| Crystal | System | Functional | Remark | log10 θ_mol,eq (fractional, non-reactive) at 250 °C |
|---|---|---|---|---|
| (2×1)-reconstructed Si(100) with each dimer capped by one OH and one H (OH groups all on the same side of the row) | HfCl4 adsorbed, 1.18 nm² periodic slab, gas held at 10 Pa | transition-state theory on optB88-vdW//r2SCAN+rVV10 | not checked against measurements | -2.8 |